Computed values

Formula  Symmetry  System  Method  Remark  Result
[CH3][N]1[SiH]2[N]([CH3])[C]12[CH3] adsorbed on Ni(111)  -  -  detailed balance with unit sticking on r2SCAN+rVV10//rev-vdW-DF2  the same calculation in rev-vdW-DF2 missed its lab check on binding energies; some starts fell apart, so it may be short-lived  log10 of the desorption rate constant in s⁻¹ at 200 °C -23.0; log10 of the desorption rate constant in s⁻¹ at 300 °C -15.9; log10 of the desorption rate constant in s⁻¹ at 400 °C -10.9
cubic indium phosphide  F-43m  phosphorus vacancy defect paired with a nitrogen-on-phosphorus substitution, C1 geometry, q = -1  HSE06 at r2SCAN's lattice  -  mean N–In distance over 4 neighbors of the defect N atom in a 64-site cell with one k-point 2.244 Å
HfO2/SiO2 on Si(001)  -  O atom (bonded to 3 Hf at 1.97 to 2.08 Å; 3.0 Å from the defect's centre; 0.6 Å into the amorphous HfO2 from the SiO2/HfO2 interface nearest the channel's upper face) at an O vacancy (charge +2; 1.6 Å into the amorphous HfO2 from the SiO2/HfO2 interface nearest the channel's upper face) in a stack  PBEsol ΔSCF on HSE06 geometries  atoms' shifts narrowly missed their lab check; one small model of the interface; includes a wider rearrangement of the stack; atoms move off their sites; the defect has rebonded away from its first site; a final state kept from drawing electrons into an empty level; without the defect, a final state kept from drawing electrons into an empty level; not converged with the cell's size  change in the same atom's O 1s binding energy on introducing the defect -0.03 eV; initial-state term of ΔEB(O 1s) relative to the same atom in the defect-free model -0.16 eV
HfS2, P-3m1 phase, with 4.17% of Hf replaced by Ta (6.2 × 10^20 cm^-3)  -  3D bulk layered phase, charge-neutral ordered dopants, undoped r2SCAN+rVV10 cell, -3m dopant site, no spin-orbit  LAK on r2SCAN+rVV10 geometries  not checked against measurements; another form is close in energy, and other methods may prefer it  shift ΔE of the lowest CBM-derived majority-spin level upon doping -0.492 eV; spectral weight of the lowest CBM-derived majority-spin level 13 %; shift of the second-lowest majority-spin component of the split CBM relative to the undoped CBM -0.092 eV; spectral weight of the second-lowest component of the split conduction band edge, spin majority 54 %; majority-spin shift of the third-lowest conduction-band-edge sublevel upon doping 0.080 eV; SW of the third-lowest conduction-band-edge sublevel, majority spin 25 %
H-terminated Ge(111) (one H per surface Ge atom)  -  etch step (*Ge)SiH3 + H2O(g) → *GeH + SiH3(OH)(g) (H2O breaking the last Si-Ge back bond), 1.25 nm² slab model  r2SCAN+rVV10  its k-points omit Γ, so the gap may be too wide  vacuum-referenced energy of the slab's lowest unoccupied state after reaction and desorption of any volatile product -3.20 eV
[Sc(C2H5O7P2)(H2O)4] in water  -  pentagonal bipyramidal, singlet, ligand bound by 3 phosphoryl O, protonated at alcohol O and phosphoryl O; ligand, in any protonation state: 1-hydroxyethane-1,1-diphosphonate  B3LYP-D4/C-PCM with no outer waters  -  O–H bond length for the most positively charged H 0.971 Å; zero-point energy 511.6 kJ mol⁻¹; ligancy of Sc 7
water attack on cluster-modeled SiGe (GeF3-SiH3) with Ge-Si bond rupture in aqueous solution  -  associative route in pure H₂O, 3 explicit waters in addition to the reactants  LC-ωPBE-D3(BJ)/SMD//B3LYP-D4  this method missed its lab check  relative Gibbs free energy of TS1 (Ge-O bond forming and 2 H transfers, 25 °C, separated reactants set to zero) 59.6 kJ mol⁻¹; relative Gibbs energy of the intermediate adduct (25 °C, separated reactants taken as zero) 14.3 kJ mol⁻¹; Gibbs energy of the Ge–Si cleavage/H-transfer transition state TS2 at 25 °C relative to the reactants at infinite separation 186.4 kJ mol⁻¹; Gibbs free energy of the product complex relative to the separated reactants at 25 °C -4.4 kJ mol⁻¹
amorphous In-Zn-O with In:Zn = 2:1  -  O atom (bonded to 2 In and 2 Zn; to 1 In and 2 Zn without the defect; 2.92 Å from the defect) at two interstitial H from a split H2 (charge 0; as one H on metal and a hydroxyl; the metals nearest to either H are Zn at 1.6 Å, Zn at 2.4 Å, In at 2.5 Å, Zn at 2.6 Å and In at 2.7 Å)  r²SCAN  not checked against measurements; a learned potential made the glass; with the core hole its sign may differ  ΔEB(O 1s, initial state) with respect to the pristine-film O average 0.00 eV; initial-state oxygen 1s core-electron binding energy minus that of the same atom without the defect 0.36 eV
hydroxylated monoclinic HfO2(-111), with 2.3 terminal OH, 2.3 bridging OH and 2.3 H2O per nm²  -  surface O atom (bonded to H and Hf; accepting an H bond from N, donating an H bond to O; level with the adsorbate-free surface's top heavy atom) beside reacted Zr(NMe2)4 (turned into C8H26N4Zr (with H2 from the slab, on O)), coverage 0.76 per nm²  HSE06 ΔSCF on r2SCAN+rVV10 geometries  its lab check passed, but had no case like this; other products may be lower  O 1s binding energy (referenced to the vacuum level of the adsorbate-free surface, calibrated to one measured line) 535.04 eV; O 1s relative binding energy (substrate line set to zero) 0.31 eV
unpassivated surface of amorphous Al2O3  -  etch step CHF3(g) → CF2 (near the surface, with no covalent bond to it) + F (on 1 Al) + H (on 1 O) (CHF3 breaking its C-F bond), 1.11 nm² slab model  r2SCAN+rVV10  one patch of a glass that a learned potential made; other bonds change too; charges from the smooth valence density  partial charge (Bader) on the reacting oxygen at the transition state -1.53 e; partial charge (Bader) on the reacting aluminum at the transition state 2.49 e; partial charge (Bader) on the reacting carbon at the transition state 1.45 e; partial charge (Bader) on the reacting fluorine at the transition state -0.74 e
an extra P atom in amorphous Ta75Si25  -  relaxed from the largest voids, mean over sites  RPBE on r2SCAN geometries  not checked against measurements; a learned potential made the glass  solution energy with bulk phosphorus as the reference state -0.97 eV
amorphous Ga-Zn-O with Ga:Zn = 1:1  -  O atom (bonded to 2 Ga and 1 Zn at 1.83 to 1.98 Å), pristine, quenched model 7  LAK on r2SCAN geometries  such values missed their lab check; a learned potential made the glass  oxygen-17 quadrupolar coupling C_Q 5.07 MHz
orthorhombic (Pca2_1) Hf0.5Zr0.5O2(001) ferroelectric capacitor with Mo(110) electrodes at zero bias  -  8 cation planes thick, ordered alloy, bcc Mo strained to fit the film, abrupt single-domain model, polarization counted from cubic fluorite, with Hf in place of all the outermost cations at its top interface, polarized toward the top interface  HSE06 band edges on the r2SCAN+rVV10 line-up  this method missed its lab check  n-type SBH (polarization away from the interface) 1.98 eV; n-type Schottky barrier with polarisation pointing towards the interface 1.93 eV; EF − EV at the interface that the polarisation points away from 3.79 eV; hole Schottky barrier height with polarization pointing toward the interface 3.83 eV
the aqueous cleavage of the Ge-Ge bond of GeH2-Ge on an edge of a ten-atom cage cut from germanium and capped with H, as on a (100) face (a cluster model of germanium) by F⁻  -  3 further explicit waters, etchant at 1 mol/L, direct path with no adduct  LC-ωPBE-D3(BJ)/SMD//B3LYP-D4  this method missed its lab check  reactant-complex free energy at 25 °C, referenced to the free reactants 30.0 kJ mol⁻¹; ΔG(INT1) relative to the separated reactants, bond broken with a new group on the center, 25 °C 160.6 kJ mol⁻¹; ΔG of the second intermediate vs. separated reactants (bond broken, new group bound to the center, 25 °C) 161.7 kJ mol⁻¹; Gibbs energy of the third activated complex (breaking of the Ge-F bond and transfer of H) minus that of the separated reactants at 25 °C 172.0 kJ mol⁻¹; Gibbs free energy of the product complex relative to the separated reactants at 25 °C 94.8 kJ mol⁻¹
non-crystalline In–Ga–Zn oxide with [In]:[Ga]:[Zn] = 2:3:1  -  O atom (bonded to 1 In, 1 Ga and 1 Zn; 3.64 Å from the defect) at interstitial H (charge -1; as a hydroxyl; nearest metals Ga at 2.4 Å, Ga at 2.5 Å, In at 2.6 Å, Ga at 2.8 Å and In at 3.2 Å)  LAK on r2SCAN geometries  such values missed their lab check; a learned potential made the glass; the structure isn't a minimum in HSE06; metals trap two of the electrons, and in HSE06 such forms are almost never as stable as charge +1  oxygen-17 quadrupolar coupling C_Q 5.06 MHz
amorphous In-Ga-O with In:Ga = 1:5  -  Ga atom (bonded to 5 O; 3.05 Å from the defect) at an O vacancy holding one H (charge -1; as H on metal; the missing O was bonded to 3 Ga; nearest metals Ga at 1.6 Å, Ga at 1.8 Å, Ga at 2.5 Å, Ga at 3.4 Å and Ga at 3.6 Å)  r²SCAN  not checked against measurements; a learned potential made the glass; metals trap two of the electrons, and in HSE06 such forms are almost never as stable as charge +1; without the cell's charged background, about 0.2 eV higher per unit of positive charge; with the core hole its sign may differ  ΔEB(Ga 1s, initial state) with respect to the pristine-film Ga average 0.14 eV; initial-state gallium 1s core-electron binding energy minus that of the same atom without the defect -0.07 eV
In dangling bond on an In atom backed by two As and two O, near the interface of Al2O3 with In-terminated InAs(001)  -  1.0 Å into the InAs from interface 1, the upper cation-terminated (001) face of InAs against Al2O3, total charge +1, reaction: In-H + H on an anion → bare In + H2  r²SCAN  one path at one site in one model; may include a change elsewhere in the stack; not checked against measurements  reverse energy barrier 1.25 eV
clean Ru(0001)  -  C atom (bonded to 2 H and 2 C; one of 2 alike) of intact adsorbed BuPO3H2, adsorbed at an areal density of 0.63/nm²  PBEsol ΔSCF on r2SCAN+rVV10 geometries  its lab check passed, but had no case like this  C 1s binding energy (referenced to the Fermi level, calibrated to one measured line) 284.39 eV
cubic yttrium oxide  Ia-3  hafnium-on-yttrium substitution paired with a calcium-on-yttrium substitution, charge -1, spin 1/2, on the Y site with 6 O at a mean 2.28 Å and the Y site with 6 O at a mean 2.28 Å, about C1 symmetry, nucleus: O with 4 Y at 2.21 to 2.28 Å, 4.16 Å from the atom with the most spin  PBEsol on HSE06 geometries  -  ¹⁷O Fermi contact term -12.4 MHz; ¹⁷O anisotropic hfi parameter (A∥ − a)/2 -2.68 MHz; ¹⁷O quadrupole coupling constant -0.84 MHz; net spin within the atom's Voronoi cell 0.056 electrons
β-silicon nitride  -  silver-on-silicon substitution, charge 0, spin 3/2, about Cs symmetry, nucleus: Si with 4 N at 1.72 to 1.73 Å, 1.73 Å from the atom with the most spin, the lower in axial coupling's size of 2 such  HSE06  -  net spin within the atom's Voronoi cell 0.003 electrons; PAW-sphere s spin population of the atom -0.003 electrons; Np↑ − Np↓ in the atom's PAW sphere -0.005 electrons; Nd↑ − Nd↓ in the atom's PAW sphere 0.006 electrons
non-crystalline In–Ga–Zn oxide with [In]:[Ga]:[Zn] = 2:1:2  -  O atom (bonded to 1 In, 1 Ga and 2 Zn; 3.90 Å from the defect) at interstitial H (charge +1; as a hydroxyl; nearest metals Zn at 2.5 Å, Zn at 2.5 Å, Ga at 2.5 Å, In at 2.7 Å and In at 3.2 Å)  LAK on r2SCAN geometries  such values missed their lab check; a learned potential made the glass  oxygen-17 quadrupolar coupling C_Q 2.20 MHz
amorphous Al2SiO5  -  reaction Si-O + HCl → Si-Cl + H-O of one molecule with one Si-O bond, at one 1.6 Å bond picked for a low transition state, with the attacked Si bonded to 4 O, and the leaving O to 1 Si and 1 Al at an angle of 115° to the bond  r2SCAN on r2SCAN+rVV10 geometries  the same calculation in r2SCAN+rVV10 missed its lab check on reaction energies; a learned potential made the glass; other bonds change too; the search is unsure in glasses with a metal; the molecule falls apart with no barrier; the attacked bond doesn't fully break  ΔE_rxn (vs. free molecule + empty glass, negative = favourable) 0.71 eV
reaction cyclo[CH(SiCl)CHCHCHCH]* → (Cp)* + SiCl* on Si-terminated Mo5Si3(110)  -  -  harmonic transition-state theory on rev-vdW-DF2  this method missed its lab check on barriers  decadic logarithm of the forward rate coefficient in s⁻¹ at 200 °C 5.4; decadic logarithm of the forward rate coefficient in s⁻¹ at 300 °C 6.8; decadic logarithm of the forward rate coefficient in s⁻¹ at 400 °C 7.8; common logarithm of the rate constant of the back reaction in s⁻¹ per site, at 300 °C and unit coverages 9.1
OsAl  Pm-3m  vacancy-mediated platinum diffusion, substitutional on the Os site, paired with V_Os  r²SCAN  not checked against measurements; an upper bound; activation energies built on it missed their lab check  migration energy for three-dimensional diffusion 3.10 eV; maximum saddle-point energy of the dopant-moving jumps, with the lowest dopant–vacancy pair as zero 2.69 eV
clean Si(111)(2×2) with adatoms  -  band of the wag of SiH2 bonded to C and Si (mixed with the rock of CH3 bonded to Si; Si-C stretch of CH3 bonded to Si; one mode per cell) at the reacting site after the step SiH3CH3(g) → SiH2CH3* + H* (at an adatom and the nearest rest atom (bare Si and bare Si)), A_cell = 1.5 nm²  rev-vdW-DF2  not checked against measurements; the product may have lower forms  infrared intensity I⊥ (per cell, field perpendicular to the surface plane) 4.6 km/mol
bixbyite indium oxide  -  titanium-on-indium substitution paired with a carbon-on-oxygen substitution, charge +2, spin 1/2, on the In site with 6 O at a mean 2.19 Å, about C1 symmetry, nucleus: O with 1 C at 1.37 Å and 1 Ti at 2.00 Å, 1.37 Å from the atom with the most spin  PBEsol on HSE06 geometries  -  ¹⁷O Fermi contact term -8.01 MHz; ¹⁷O anisotropic hfi parameter (A∥ − a)/2 -28.0 MHz; ¹⁷O quadrupole coupling constant -5.12 MHz; net spin within the atom's Voronoi cell 0.174 electrons
a-InGaZnO4  -  reaction In-O + HCl → In-Cl + H-O of one molecule with one In-O bond, d(In–O) = 2.09 Å, site selected for a low-lying TS and product, In attacked (5 O neighbours), O leaving (1 Zn + 2 In, at 93° and 132° to the bond)  r2SCAN+rVV10  a learned potential made the glass; other bonds change too; the molecule falls apart with no barrier; includes a lasting rearrangement of the glass  change in zero-point energy on reaction (from the free molecule and the empty glass) 0.17 eV
4H-silicon carbide  P63mc  silicon vacancy defect paired with a sulfur-on-carbon substitution, 4H polytype, charge -2, on the Si site with 4 C at 1.88 to 1.89 Å and the C site with 4 Si at 1.88 to 1.90 Å, atom: C with 3 Si at 1.78 Å, 2.1 Å from the defect  r2SCAN ΔSCF  such values missed their lab check  C 1s BE shift referenced to the same crystallographic site in the pristine host -2.62 eV; C 1s core-level binding energy shift relative to the average over C sites in the perfect crystal -2.64 eV; C 1s initial-state CLS vs. the equivalent site in defect-free bulk -2.42 eV; ΔEB(C 1s) due to final-state effects (vs. the same site in the pristine host) -0.20 eV
SiH2Cl2 + H2 → SiH3Cl + HCl (gas-phase protonolysis)  -  -  PBE0-D3(BJ)//ωB97X-D3(BJ)  -  298 K reaction enthalpy 80.9 kJ mol⁻¹
alpha-AlF3 (01-12), 6-fold coordinated site  -  reaction Al* + 3 F* + 3 H2O(g) → Al vacancy + Al(OH)3(g) + 3 HF(g) at a top Al atom (originally bonded to 6 F), A = 1.92 nm² per surface cell  rev-vdW-DF2//r2SCAN+rVV10  r2SCAN+rVV10 missed its lab check on which materials etch  overall ΔE per removed atom 6.22 eV
water attack on cluster-modeled HfO2 (Hf(OH)3-OHf(OH)3) with Hf-O bond rupture in aqueous solution  -  no added explicit waters, c(etchant) = 1 mol dm⁻³, via hydrolysis  ωB97M-V/SMD//B3LYP-D4  this method missed its lab check; the metal has fewer neighbors than in many solids, so may react far more easily than its film; the metal may hold too few waters; ωB97M-V's barriers on metals are below measured ones; forms with a further bridge, which can be much lower, were left out  gas-phase electronic contribution to ΔG‡ at 25 °C 88.0 kJ mol⁻¹; ΔΔG‡_solv (continuum model, 25 °C) -29.7 kJ mol⁻¹; vibrational zero-point term in the activation Gibbs energy at T = 25 °C -5.1 kJ mol⁻¹; thermal enthalpy term in the activation free energy at 25 °C -1.4 kJ mol⁻¹; entropy correction (-TΔS) to the Gibbs activation energy at 25 °C 0.8 kJ mol⁻¹
TaP  I41md  free-standing 1.2 nm diameter [100] nanowire, 24 atoms per repeat, as Ta12P12, in a competing spin state with moments of up to 0.29 μB that sum to 0.01 μB  RPBE on rescaled r2SCAN geometries  not checked against measurements; functionals differ widely on its moments; another spin state competes  ballistic conductance per unit cross-sectional area along the wire at 300 K 0.342 ×10¹⁵ S/m²